Calculated properties

1. a-InGaZnO (In:Ga:Zn = 2:3:1), O atom (bonded to 1 In and 2 Ga; 3.76 Å from the defect) at interstitial H (charge -1; as a hydroxyl; nearest metals Zn at 2.4 Å, In at 2.5 Å, In at 2.5 Å, Ga at 2.7 Å and Ga at 2.7 Å): DFT (r2SCAN) (remark: not checked against measurements; a learned potential made the glass; metals trap two of the electrons, and in HSE06 such forms are almost never as stable as charge +1; without the cell's charged background, about 0.2 eV higher per unit of positive charge; with the core hole its sign may differ) initial-state O 1s core-level binding energy shift relative to the O average in the defect-free film 0.04 eV, O 1s BE shift (initial state only, same atom, defective minus pristine) 0.00 eV
2. RuCp2 adsorbed on Al/Ru-terminated RuAl(110): RPBE//rev-vdW-DF2 (remark: the same calculation in rev-vdW-DF2 missed its lab check) adsorption energy E$_{ads}$ (negative = bound) 0.28 eV, formation energy relative to Ru(s), CH$_4$(g) and H$_2$(g) 13.25 eV
3. hydroxylated monoclinic HfO2(001), with 7.6 bridging OH per nm², surface O atom (bonded to 2 Hf, and to Hf of the adsorbate; accepting an H bond from O; 0.2 Å below the adsorbate-free surface's top heavy atom) beside intact adsorbed Hf(NMe2)4, coverage 0.95 per nm²: r2SCAN on r2SCAN+rVV10 geometries (remark: at best metastable, as a reacted form is lower) initial-state Bader charge of O (no core hole) -1.32 e, Q$_{Bader}$ of O (final state, incl. core-hole charge) -0.80 e
4. β-Si3N4(0001) with 6.0 NH2 and 6.0 NH per nm², N atom (in Cl3H5HfN3Ti; bonded to H, Ti and Hf) of the adsorbed product of the step Hf-N-H* + TiCl4 → Hf-N-TiCl3* + HCl (earlier: HfCl4 binds at N-H and loses Cl as HCl, then NH3 replaces the grafted group's Cl with NH2, releasing HCl (three times)), coverage 0.67 per nm²: r2SCAN on r2SCAN+rVV10 geometries (remark: the product may have lower forms) initial-state Bader charge of N (no core hole) -1.39 e, Q$_{Bader}$ of N (final state, incl. core-hole charge) -1.26 e, number of electrons gained by the adsorbate on core-hole formation from Bader analysis, which overestimates the charge transfer 0.20